Cu2Al3 (P-3m1) | HSE12s | computed band gap: 0.0 eV
ThSe2Cl2 (C2/m) | vdW-DF-cx | computed band gap: 1.0 eV